DFT results

When RbNiSe2 [C2/c, #15] is calculated with r2SCAN (remark: doubtful: it includes the strain energy of another functional's geometry), the formation energy is -0.7 eV per atom.
We ran r2SCAN on NiPtAl2 [P4/mmm, #123] (with the lattice vectors of RhPtAl2) and found that its density of states within about 0.2 eV of the Fermi energy is 0.455 states/eV per atom, its average band velocity magnitude at EF is 6.238 10⁵ m/s and its maximum spin magnetic moment on a single atom is 0.000 μB.